First-principles data

Task: estimate the hybrid DFT (HSE06) result for an As-for-B substitution (As_B) in h-BN (remark: the host's gap may be too narrow).
Answer: transition level above valence band (0/-2) 5.19 eV and transition level below conduction band (0/-2) 0.32 eV

Q: What does r²SCAN with HSE06 band edges give for Ni on Zn's site in zinc-blende ZnSe (space group F-43m) (remark: less sure for a partly filled d or f shell; the host's gap may be too narrow; this method missed its lab check)?
A: The transition level above valence band (+1/0) is 0.27 eV, the transition level below conduction band (+1/0) is 2.15 eV, the transition level above valence band (0/-1) is 1.84 eV and the transition level below conduction band (0/-1) is 0.58 eV.
In experiments on ZnSe (F-43m), the defect level above the valence band is 0.16 eV (for Ni, single donor (0/+)), the defect level above the valence band is 0.15 eV (for Ni, donor (0/+), substitutional on cation site) and the defect level above the valence band is 1.85 eV (for Ni, acceptor (-/0), substitutional on cation site).

Task: estimate the DFT (r2SCAN) result for an O interstitial (O_i) in bixbyite In2O3 (space group No. 206) (ground-state configuration in each charge state) (remark: not checked against measurements).
Answer: transition level above valence band (+1/0) 0.33 eV, pressure coefficient of the transition level's height above the valence band (+1/0) -9 meV/GPa and pressure coefficient of the transition level's depth below the conduction band (+1/0) 42 meV/GPa

Task: estimate the hybrid DFT (HSE06) result for the H–P complex (H_i–P_N) in hexagonal GaN (ground-state configuration in each charge state) (remark: not checked against measurements).
Answer: transition level above valence band (+1/-1) 2.68 eV, pressure coefficient of the transition level's height above the valence band (+1/-1) -7 meV/GPa and pressure coefficient of the transition level's depth below the conduction band (+1/-1) 45 meV/GPa

Task: estimate the hybrid DFT (HSE06) result for Re on Hf's site in HfO2 (space group Pca21) (remark: spin-orbit coupling matters here, and is left out; less sure for a partly filled d or f shell; the host's gap may be too narrow).
Answer: transition level above valence band (+3/+2) 1.49 eV, transition level below conduction band (+3/+2) 4.59 eV, transition level above valence band (+2/+1) 1.84 eV, transition level below conduction band (+2/+1) 4.23 eV, transition level above valence band (+1/0) 3.07 eV and transition level below conduction band (+1/0) 3.01 eV

Q: What does rev-vdW-DF2 give for Pt on Mo's site in free-standing monolayer 2H-MoSe2 (remark: such values missed their lab check)?
A: The transition level above valence band (0/-1) is 0.98 eV, the transition level below conduction band (0/-1) is 0.51 eV, the transition level relative to the vacuum level (0/-1) is -4.55 eV, the transition level above valence band (-1/-2) is 1.89 eV, the transition level below conduction band (-1/-2) is -0.40 eV and the transition level relative to the vacuum level (-1/-2) is -3.64 eV.

Q: What does PBEsol on r²SCAN geometries give for Cu_i in a-SiN:H ([H] = 20 at.%) (averaged over the lowest-energy site in each cell) (remark: not checked against measurements; the glass is a bond-switching model; the guest binds to a flaw of the glass in some cells)?
A: The transition level above valence band (+1/-1) is 2.00 eV.

Q: What does hybrid DFT (HSE06) give for a vacancy of O in α-Al2O3 (space group R-3c) (net spin 0 μB at charge +2 and 1 μB at charge +1)?
A: The transition level above valence band (+2/+1) is 3.48 eV and the transition level below conduction band (+2/+1) is 4.63 eV.

Task: estimate the rev-vdW-DF2 result for Sn on In's site beside a vacancy of Se in free-standing monolayer InSe (remark: such values missed their lab check).
Answer: transition level above valence band (0/-1) 1.26 eV, transition level below conduction band (0/-1) 0.20 eV and transition level relative to the vacuum level (0/-1) -4.90 eV

Q: What does rev-vdW-DF2 give for S adatom defect on a suspended 1T-ZrS2 monolayer (remark: one charge is never the lowest in HSE06 (negative U); such values missed their lab check)?
A: The transition level above valence band (+2/+1) is -0.11 eV, the transition level below conduction band (+2/+1) is 1.25 eV, the transition level relative to the vacuum level (+2/+1) is -6.71 eV, the transition level above valence band (+1/0) is -0.27 eV, the transition level below conduction band (+1/0) is 1.41 eV and the transition level relative to the vacuum level (+1/0) is -6.87 eV.

Task: estimate the DD-r²SCAN result for Au on Si's site next to interstitial H in diamond cubic Si (space group Fd-3m) (net spin 1 μB at charge +1 and 2 μB at charge 0) (remark: the spin is unsure).
Answer: transition level above valence band (+1/0) 0.20 eV and transition level below conduction band (+1/0) 0.95 eV

Q: What does hybrid DFT (HSE06) give for freestanding 2H-WSe2 (monolayer, 4% biaxial tensile strain) with one Se interstitial inside the sheet (remark: the same atoms are lower as another defect; such values missed their lab check)?
A: The transition level above valence band (+1/0) is 0.43 eV, the transition level below conduction band (+1/0) is 1.06 eV, the transition level relative to the vacuum level (+1/0) is -5.16 eV, the transition level above valence band (0/-1) is 1.58 eV, the transition level below conduction band (0/-1) is -0.09 eV and the transition level relative to the vacuum level (0/-1) is -4.01 eV.

Q: What does r²SCAN+rVV10+SOC give for substitutional defect Re_W in an unsupported 2H-WTe2 sheet one monolayer thick (remark: such values missed their lab check)?
A: The transition level above valence band (+1/0) is 0.33 eV, the transition level below conduction band (+1/0) is 0.53 eV, the transition level relative to the vacuum level (+1/0) is -4.26 eV, the transition level above valence band (0/-1) is 0.91 eV, the transition level below conduction band (0/-1) is -0.05 eV and the transition level relative to the vacuum level (0/-1) is -3.68 eV.

Task: estimate the DD-r²SCAN result for the N vacancy (V_N) in β-Si3N4 (space group No. 176) (3-fold Si-coordinated N site, mean distance 1.73 Å, total magnetic moment 1 μB for q = +2 and 0 μB for q = +1) (remark: one charge is never the lowest (negative U)).
Answer: transition level above valence band (+2/+1) 0.74 eV and transition level below conduction band (+2/+1) 6.21 eV

Q: What does hybrid DFT (HSE06) give for Li on Ga's site next to N on O's site in beta-Ga2O3 (space group C2/m) (in its lowest form at each charge) (remark: its two charges lie on unlike sites or axes; not checked against measurements)?
A: The transition level above valence band (+2/+1) is 2.04 eV, the pressure coefficient of the transition level's height above the valence band (+2/+1) is 12 meV/GPa and the pressure coefficient of the transition level's depth below the conduction band (+2/+1) is 34 meV/GPa.

Q: What does r²SCAN+rVV10+SOC give for Zn substituting for Sn in free-standing monolayer 1T-SnS2 (remark: the same atoms are lower as another defect; an unsure charge correction; such values missed their lab check)?
A: The transition level above valence band (+2/0) is 0.15 eV, the transition level below conduction band (+2/0) is 1.81 eV and the transition level relative to the vacuum level (+2/0) is -6.97 eV.

Q: What does G₀W₀@r²SCAN + r²SCAN+rVV10 relaxation energies give for As on Ge's site in alpha-GeSe (space group Pnma) (remark: not converged with the cell's size; not checked against measurements)?
A: The transition level above valence band (+1/-1) is 1.02 eV.

Task: estimate the HISS result for a silicon–oxygen divacancy (V_Si–V_O) in α-quartz SiO2 (total magnetization (μB): 1 for q = -1, 0 for q = -2) (remark: it has rearranged away from the named sites; this method missed its lab check).
Answer: transition level above valence band (-1/-2) 4.80 eV and transition level below conduction band (-1/-2) 4.17 eV

Q: What does DD-RSH-CAM give for a Cr interstitial defect (Cr_i) in cubic Sc2O3 (space group No. 206) (remark: a lower state may be missing; less sure for a partly filled d or f shell; the carriers may be the host's own; a charge may not be stable; the host's gap may be too wide; this method missed its lab check)?
A: The transition level above valence band (+4/+3) is 0.43 eV and the transition level below conduction band (+4/+3) is 6.84 eV.

Q: What does G₀W₀@r²SCAN + r²SCAN+rVV10 relaxation energies give for interstitial C in zinc-blende GaSb (space group F-43m) (remark: an unsure finite-size correction; a lower state may be missing; spin-orbit coupling matters here, and is left out; not converged with the cell's size; not checked against measurements)?
A: The transition level above valence band (0/-1) is 0.76 eV.

Q: What does hybrid DFT (HSE06) give for the N_O defect in a-In-Zn-O (In/Zn = 2/1) (at the oxygen site bound to zinc at 1.94 and 2.03 Å and to indium at 2.19 and 2.20 Å prior to defect formation) (remark: a learned potential made the glass; not checked against measurements, and a related check on crystals missed; one site in one model)?
A: The transition level above valence band (+1/-1) is 1.42 eV.

Q: What does HISS give for a Co-for-Zr substitution (Co_Zr) in baddeleyite (ZrO2) (total magnetization (μB): 5 for q = +2, 4 for q = +1) (remark: the same atoms are lower as another defect; the spin is unsure; the host itself traps this carrier about as well; this method missed its lab check)?
A: The transition level above valence band (+2/+1) is 0.66 eV and the transition level below conduction band (+2/+1) is 5.47 eV.

Q: What does hybrid DFT (HSE06) give for O substituting for Se in free-standing monolayer 1T-SnSe2 (remark: the defect holds the carrier little better than the perfect sheet does; such values missed their lab check)?
A: The transition level above valence band (+2/0) is -0.15 eV, the transition level below conduction band (+2/0) is 1.67 eV and the transition level relative to the vacuum level (+2/0) is -6.73 eV.

Q: What does PBEsol on r²SCAN geometries give for an extra Sr atom in organosilicate glass (SiCOH) with CH2 as a quarter of its bridges (averaged over the lowest-energy site in each cell) (remark: not checked against measurements; the glass is a bond-switching model)?
A: The transition level above valence band (+2/0) is 3.04 eV.